## tetragonal ordered Hg₂Se₀.₅S₀.₅Po [I4̄]
optB88-vdW results
formation energy from the elements: -0.1 eV/atom

## monoclinic SrScCuTe₃ [P2₁/m]
TM results
remark: doubtful: it includes the strain energy of another functional's geometry
formation energy from the elements: -1.1 eV/atom

## Hg3TeS2 [C2]
r2SCAN+rVV10 results
formation energy from the elements: -0.2 eV/atom

## monoclinic La₄C₄S₃O [Cm]
MACE-MPA-0+D3(BJ) (machine-learned potential) results
formation energy from the elements: -1.3 eV/atom

## FeIr2Al3 [P4/mmm]
BLYP results
remark: doubtful: it includes the strain energy of another functional's geometry
formation energy from the elements: -0.8 eV/atom

## orthorhombic Zr₃HfTi₂Ge₂Si [Amm2]
DFT-r2SCAN results
formation energy from the elements: -0.8 eV/atom

## monoclinic CdZn₂S₃ [Cc]
PET-MAD-S 1.6 (machine-learned potential) results
formation energy from the elements: -0.9 eV/atom

## trigonal SrMn₂Bi₂ [P3̄m1]
DFT (LDA) results
remark: not the ground state; doubtful: it includes the strain energy of another functional's geometry
formation energy from the elements: 0.3 eV/atom

## BaLaS2F [P4/nmm]
DFT-r2SCAN results
formation energy from the elements: -3.0 eV/atom

## rhombohedral Zr₃Ti₃AgIn [R3]
SevenNet-l3i5 (machine-learned potential) results
formation energy from the elements: -0.1 eV/atom

## hexagonal MgPt₂ [P6̄2m]
OFR2 results
remark: doubtful: it includes the strain energy of another functional's geometry
formation energy from the elements: -0.6 eV/atom

## monoclinic FeAsTe [P2₁/c]
DFT-HSE06 results
formation energy from the elements: 0.0 eV/atom

## AgH3NI [P21/m]
r2SCAN+D3(BJ) results
remark: doubtful: it includes the strain energy of another functional's geometry
formation energy from the elements: -0.4 eV/atom

## rhombohedral ordered ZnHf₀.₅Ti₀.₅O₃ [R3]
DFT-PBEsol results
formation energy from the elements: -2.5 eV/atom

## TaWAl [Fmm2]
DFT-PBEsol results
formation energy from the elements: -0.1 eV/atom

## monoclinic LiScSTe [Cc]
vdW-DF3-opt1 results
formation energy from the elements: -1.4 eV/atom

## TlRhF6 [R-3]
WC results
formation energy from the elements: -1.6 eV/atom

## Ba2LuBiO6 [Fm-3m]
DFT-PBEsol results
formation energy from the elements: -2.5 eV/atom

## rhombohedral CsBiTe₂ [R3m]
DFT-PBEsol results
formation energy from the elements: -0.6 eV/atom

## monoclinic AgBiO₂ [C2/m]
SevenNet-l3i5 (machine-learned potential) results
formation energy from the elements: -0.8 eV/atom

## tetragonal Ta₄Rh [I4/m]
r2SCAN+SOC results
formation energy from the elements: -0.2 eV/atom

## monoclinic strontium metavanadate [C2/m]
DFT-HSE06 results
formation energy from the elements: -2.7 eV/atom

## YInAl2N4 [I-4]
PET-OMAD-S (machine-learned potential) results
formation energy from the elements: -1.1 eV/atom

## hexagonal Mo₃Co₂Ni [P6̄m2]
DFT-HSE06 results
remark: doubtful
formation energy from the elements: 0.3 eV/atom

## chalcopyrite copper gallium diselenide [I4̄2d]
DFT-HSE06 results
formation energy from the elements: -0.6 eV/atom
observed: formation enthalpy -316.6 kJ/mol

## monoclinic magnesium metavanadate [C2/m]
DFT-r2SCAN results
formation energy from the elements: -2.7 eV/atom
observed: formation enthalpy -2208.3 kJ/mol (298 K)

## trigonal PtAuNi₂Si₂ [P3m1]
DFT-PBEsol results
formation energy from the elements: -0.4 eV/atom

## rhombohedral Ti₂GaN [R3̄m]
DFT-r2SCAN results
formation energy from the elements: -1.3 eV/atom

## monoclinic Ba₂Zn₃Al [Cm]
DFT-PBEsol results
formation energy from the elements: -0.2 eV/atom

## In2B4As3N3 [P3m1]
DFT-HSE06 results
formation energy from the elements: -0.1 eV/atom

## L12 TaRh₃ [Pm3̄m]
r2SCAN+SOC results
formation energy from the elements: -0.6 eV/atom

## hexagonal PtAgIn₆ [P6̄m2]
MS0 results
formation energy from the elements: 0.0 eV/atom